compound, space group, case, method, remark, result, lab value
ordered MoS₀.₇₅Te₁.₂₅, Pm, "ultrathin sheet, N = 2 layers", PBE+D3(BJ), -, density of states within about 0.2 eV of the Fermi level 0.331 states/eV per atom, -
HfTe₂, P3̄m1, "ultrathin sheet, 1-layer", rev-vdW-DF2, -, density of states within about 0.2 eV of the Fermi level 0.189 states/eV per atom, -
NbW₃(010) surface, Cmmm, thickness t = 4.5 Å, PBE, doubtful, density of states within about 0.2 eV of the Fermi level 1.055 states/eV per atom, -
Ru₂TaTi, P4/mmm, -, PBE, -, density of states within about 0.2 eV of the Fermi level 0.769 states/eV per atom; mean Fermi velocity 3.471 10⁵ m/s, -
ZrPtGe2, Pmn21, "(100) surface, 6.2 Å film", r2SCAN, -, density of states within about 0.2 eV of the Fermi level 0.429 states/eV per atom, -
C₂Hf₃N, I4/mmm, -, r2SCAN, -, density of states within about 0.2 eV of the Fermi level 0.178 states/eV per atom, -
NbSnS4, P2/m, "sheet, 1 layer", PBE+D3(BJ), -, density of states within about 0.2 eV of the Fermi level 0.443 states/eV per atom, -
CNNbV(112̄0) surface, P3m1, thickness t = 4.3 Å, PBEsol, -, density of states within about 0.2 eV of the Fermi level 0.779 states/eV per atom, -
VPt3, Pm-3m, "(111) surface, 6.7 Å film", PBE, -, density of states within about 0.2 eV of the Fermi level 1.261 states/eV per atom; spin polarisation near the Fermi level 45.87 %; largest spin moment on one atom 1.500 μB, -
GeIrRuSi, P4mm, -, r2SCAN, -, density of states within about 0.2 eV of the Fermi level 0.416 states/eV per atom, -
bcc Fe, -, -, PBEsol, -, density of states within about 0.2 eV of the Fermi level 0.946 states/eV per atom; mean Fermi velocity 4.142 10⁵ m/s; spin polarisation near the Fermi level 45.08 %; largest spin moment on one atom 2.111 μB, "ordered moment = 2.175 μB (α, for Fe, 300 K, spin moment)"
PdAuSn8, C222, -, r2SCAN, -, density of states within about 0.2 eV of the Fermi level 0.342 states/eV per atom, -
MoReS4, Pm, -, PBE, -, density of states within about 0.2 eV of the Fermi level 0.468 states/eV per atom, -
Ga₄Ni₃(001) surface, C2/m, thickness t = 9.1 Å, PBEsol, -, density of states within about 0.2 eV of the Fermi level 0.528 states/eV per atom, -
Mo₂W(001) surface, Fmmm, thickness t = 6.7 Å, PBEsol, -, density of states within about 0.2 eV of the Fermi level 0.962 states/eV per atom, -
SeSiZn₃, P3m1, "ultrathin sheet, N = 3 layers", rev-vdW-DF2, -, density of states within about 0.2 eV of the Fermi level 0.210 states/eV per atom, -